r2SCAN predicts that SrGaIrO6 in P312 has an E_form of -1.60 eV atom⁻¹.
r²SCAN+U+rVV10 gives triclinic Tl₂SrCrCl₆ in P-1, No. 2 an E_form of -1.69 eV atom⁻¹.
r2SCAN predicts that cubic V₆RhAu in Pm-3, No. 200 has an E_form of -0.22 eV atom⁻¹.
r2SCAN gives Ta4Mo3Ir in Pmmm an E_form of -0.36 eV atom⁻¹.
r2SCAN predicts that SrCa3Au2 in C2/m has an E_form of -0.58 eV atom⁻¹.
r²SCAN+rVV10 predicts that monoclinic NaMgPSO₃·9H₂O in P2₁, No. 4 has an E_form of -1.34 eV atom⁻¹.
r2SCAN gives Na3CuF7 in Cm an E_form of -2.23 eV atom⁻¹.
r2SCAN gives monoclinic Mg₃NiIn in C2/m, No. 12 an E_form of -0.05 eV atom⁻¹.
r²SCAN+U predicts that monoclinic Ca₂CeNbO₆ in Pc, No. 7 has an E_form of -3.45 eV atom⁻¹.
r²SCAN+rVV10 predicts that RbGaAs in C2/m has an E_form of -0.51 eV atom⁻¹.
r2SCAN gives monazite-type SrCrO₄ an E_form of -2.55 eV atom⁻¹. Measurements on SrCrO4 (P21/c) find a formation enthalpy of -1435 kJ/mol (monoclinic).
r2SCAN gives hexagonal Ho₅Ge₃C in P6₃/mcm, No. 193 an E_form of -0.88 eV atom⁻¹.
r²SCAN+rVV10 predicts that TlSnAsSe3 in P21/m has an E_form of -0.31 eV atom⁻¹.
r2SCAN gives hexagonal Li₂B₁₀H₁₀ in P6₄22, No. 181 an E_form of -0.29 eV atom⁻¹.
r2SCAN predicts that PtAg2Au in C2/m has an E_form of -0.05 eV atom⁻¹.
r2SCAN predicts that rhombohedral GdAu₃Al₇ in R-3c, No. 167 has an E_form of -0.55 eV atom⁻¹.
r2SCAN gives monoclinic TlLa(SeO₃)₂ in C2/c, No. 15 an E_form of -1.69 eV atom⁻¹.
r2SCAN predicts that La2Y3Sn4 in P21/c has an E_form of -0.96 eV atom⁻¹.
r2SCAN gives CoIr6Ga5 in Immm an E_form of -0.38 eV atom⁻¹.
r²SCAN+rVV10 predicts that monoclinic K₂ScUSe₄ in P2/m, No. 10 has an E_form of -1.74 eV atom⁻¹.
r2SCAN gives tetragonal MgHfPt in P4/nmm, No. 129 an E_form of -0.79 eV atom⁻¹.
r2SCAN predicts that Y4MgCo in F-43m has an E_form of -0.06 eV atom⁻¹.
r2SCAN gives monoclinic KPt₃AlO₈ in Cm, No. 8 an E_form of -1.33 eV atom⁻¹.
r2SCAN gives monoclinic Ni₃Pt₇ in C2/m, No. 12 an E_form of -0.09 eV atom⁻¹. Measurements on Pt0.7Ni0.3 (alloy, Fm-3m) find a formation enthalpy of -7.238 kJ/mol, or -0.07502 eV/atom (298 K, solid solution, from solid Pt and Ni).